{"compound": "the reaction Ir(C2H4)2(acac)* → Ir(CH3C(O)CC(CH3)O)(C2H4)2* + H* on Ir(211) precovered with 7.7 CO per nm²", "system": "1.82 nm² cell, acac: acetylacetonate", "method": "r2SCAN+rVV10//rev-vdW-DF2", "remark": "the same calculation in rev-vdW-DF2 missed its lab check on clean surfaces' barriers", "transition-state energy relative to the adsorbed reactant [eV]": 0.63, "energy of the activated complex relative to the reactant in the gas phase [eV]": -0.88, "transition-state energy relative to that on the clean surface, both referenced to the gas phase [eV]": 2.10}
{"compound": "the reaction SiCHCH2* → CH2CH* + Si* on Al/Cu-terminated η2-CuAl(001) (axes b < c < a)", "method": "rev-vdW-DF2", "remark": "this method missed its lab check", "transition-state energy relative to the adsorbed reactant [eV]": 0.54}
{"compound": "the reaction Rh(hfac)(CO)2* → Rh(CF3C(O)CC(CF3)O)(CO)2* + H* on Rh(111) precovered with 7.6 O per nm²", "system": "1.57 nm² cell, hfac: hexafluoroacetylacetonate", "method": "RPBE//rev-vdW-DF2", "remark": "the layer rearranges into a higher form than its reference, and a lower one may exist; the layer has a lower arrangement that the search missed; the barrier may be too high, as the path starts above the reactants' lowest state; the surface itself rearranges; the search may have missed a lower arrangement of the layer; the reactant is unbound in this method, so this means little", "transition-state energy relative to the adsorbed reactant [eV]": 3.36}
{"compound": "the reaction RuH(PF3)4* → Ru(PF3)4* + H* on Al/Ru-terminated RuAl(110)", "method": "RPBE//rev-vdW-DF2", "remark": "the barrier may be too low, as DFT didn't follow the whole path", "transition-state energy relative to the adsorbed reactant [eV]": 0.23}
{"compound": "CH3OH* → CH3* + OH* on ruthenium(0001) with a preadsorbed chd layer of 1.9 molecules per nm²", "system": "1.59 nm² cell, chd: 1,3-cyclohexadiene", "method": "rev-vdW-DF2", "remark": "this method missed its lab check on clean surfaces' barriers; a structure isn't fully relaxed", "transition-state energy relative to the adsorbed reactant [eV]": 1.54, "reverse activation energy relative to the separately adsorbed products [eV]": 2.43, "energy of the activated complex relative to the reactant in the gas phase [eV]": 0.87}
{"compound": "reaction Al(N(CH3)2)2* → Al(N(CH3)2)* + N(CH3)2* on Al-terminated θ-CuAl2(001) precovered with 13.7 O per nm²", "system": "1.46 nm² cell", "method": "r2SCAN+rVV10//rev-vdW-DF2", "remark": "the same calculation in rev-vdW-DF2 missed its lab check on clean surfaces' barriers; the surface itself rearranges; the layer rearranges into a lower form than its reference; the layer has a lower arrangement that the search missed; the saddle has no imaginary mode on a rigid slab; counts from the reactant's rearranged layer; may include a further rebuilding of the surface", "transition-state energy relative to the adsorbed reactant [eV]": 0.12}
{"compound": "the reaction Co(CO)3(NO)* → Co(CO)3* + NO* on Al/Co-terminated CoAl(110) precovered with 4.4 CH3 per nm²", "system": "0.91 nm² cell", "method": "r2SCAN+rVV10//rev-vdW-DF2", "remark": "the same calculation in rev-vdW-DF2 missed its lab check on clean surfaces' barriers; the layer rearranges into a higher form than its reference, and a lower one may exist; the barrier may be too high, as the path starts above the reactants' lowest state; the saddle has no imaginary mode on a rigid slab; the energy of spin polarization is rev-vdW-DF2's; the slab's lower magnetic state isn't used", "transition-state energy relative to the adsorbed reactant [eV]": 0.84}
{"compound": "reaction Ni(CH2CHCH2)* → Ni* + CH2CHCH2* on Ni/Si-terminated NiSi(010) (axes b < a < c)", "method": "r2SCAN+rVV10//rev-vdW-DF2", "remark": "the same calculation in rev-vdW-DF2 missed its lab check; only an estimate, as no saddle converged", "transition-state energy relative to the adsorbed reactant [eV]": 0.86}
{"compound": "formation of Co(CH2CHCH2)(CO)2* and CO* from Co(CH2CHCH2)(CO)3* on the Si-terminated (111) face of CoSi2 precoated with silicon at 16.1 at./nm²", "system": "1.49 nm² cell", "method": "RPBE//rev-vdW-DF2", "remark": "the barrier may be too high, as the path starts above the reactants' lowest state; only an estimate, as no saddle converged", "transition-state energy relative to the adsorbed reactant [eV]": 1.19, "energy of the activated complex relative to the reactant in the gas phase [eV]": 1.14}
{"compound": "SiH2I2(ads) → SiH2I(ads) + I(ads) on Si-terminated tetragonal MoSi2(112), (CH3)3CN-precovered at 2.4 nm⁻²", "system": "1.65 nm² cell", "method": "rev-vdW-DF2", "remark": "this method missed its lab check on clean surfaces' barriers", "transition-state energy relative to the adsorbed reactant [eV]": 0.48, "reverse activation energy relative to the separately adsorbed products [eV]": 1.48}
{"compound": "*PFO → *PF + *O over Pt(111)", "method": "RPBE//rev-vdW-DF2", "transition-state energy relative to the adsorbed reactant [eV]": 2.07}
{"compound": "CH3OH(ads) → CH2OH(ads) + H(ads) on Al-terminated Ni2Al3(10-11)", "method": "optB88-vdW//rev-vdW-DF2", "remark": "the same calculation in rev-vdW-DF2 missed its lab check", "transition-state energy relative to the adsorbed reactant [eV]": 1.43, "energy of the activated complex relative to the reactant in the gas phase [eV]": 0.47}
{"compound": "reaction Ni(CH2CHCH2)(Cp)* → Ni(CH2CHCH)(Cp)* + H* on Al/Ni-terminated NiAl(110) precovered with 2.1 CH3CH(CH2)CH3 per nm²", "system": "0.94 nm² cell", "method": "rev-vdW-DF2", "remark": "this method missed its lab check on clean surfaces' barriers", "transition-state energy relative to the adsorbed reactant [eV]": 1.01, "energy of the activated complex relative to the reactant in the gas phase [eV]": 0.30, "transition-state energy relative to that on the clean surface, both referenced to the gas phase [eV]": -0.06}
{"compound": "the reaction Mo(CH2CHCH2)Cp(CO)2* → Mo(CH2CCH2)Cp(CO)2* + H* on Mo(321) precovered with 6.6 CO per nm²", "system": "1.67 nm² cell", "method": "optB88-vdW//rev-vdW-DF2", "remark": "the same calculation in rev-vdW-DF2 missed its lab check on clean surfaces' barriers; an adsorbate's ring lies on the surface, and has nearly left its metal; the barrier may be far too high, as the path may not begin at the reactant's lowest pose", "transition-state energy relative to the adsorbed reactant [eV]": 0.68}